Simulation summary

Q: What does r2SCAN with HSE06 band edges give for substitutional Pm on the Cu site in VCu3Te3S (R3m, #160) (remark: further charges may be stable)?
A: The non-4f unpaired-electron count for net charge 0 is 2.

Task: estimate the r2SCAN with HSE06 band edges result for Gd on Zr's site in monoclinic ZrO2 (P21/c).
Answer: non-4f unpaired-electron count for net charge 0 1 and non-4f unpaired-electron count for net charge -1 0.00

Q: What does r2SCAN with HSE06 band edges give for Nd vacancy in Sr2NdTaO6 (P21/c)?
A: The non-4f unpaired-electron count for net charge 0 is 1.

Q: What does r2SCAN with HSE06 band edges give for a Nd self-interstitial in alpha-neodymium metaborate?
A: The non-4f unpaired-electron count for net charge +1 is 2.